| Formula | Case | Functional | Remark | Stable charge across the gap of amorphous InGa3Zn2O8 [e] |
|---|---|---|---|---|
| an O vacancy with added 2 F near the interface of amorphous HfO2 on amorphous InGa3Zn2O8 | 0.7 Å into the amorphous InGa3Zn2O8 from interface 1 | r2SCAN | one site in one model; shallow levels aren't counted | 0.00 |
| oxygen vacancy near the a-Al2O3/a-InGa3Zn2O8 interface | site in the amorphous Al2O3 film, 4.0 Å off interface 2, CN = 3 (Al) | HISS | one site in one model; shallow levels aren't counted; the defect moves or rebonds away from this site; a lower structure may be missing | 2 |